Calculated properties

formula & case & method & transition-state Si–Cl bond length for the bond being broken [Å] & ν$_{imag}$ of the transition state (magnitude, slab frozen) [1/cm] & transition-state net Bader charge of the adsorbate [e] & ZPE(TS) − ZPE(reactant state) [eV] \\
\hline
the reaction SiCl4* → SiCl3* + Cl* on Si-terminated Mo3Si(110) precovered with 5.9 Si per nm² & 1.35 nm² cell & rev-vdW-DF2 & 2.21 & 58 & -0.37 & -0.03 \\